Computed values

compound	space group	case	method	substitution energy [eV]
CdZnSeTe	P3m1	Ga_Zn (next to 1 Se and 3 Te), 1-in-8 replacement	MACE-MPA-0 (machine-learned potential)	0.49
PtPdSi2	Pmn21	Ge_Si (site 1 of 2), 1-in-16 replacement	PET-MAD-S 1.6 (machine-learned potential)	0.35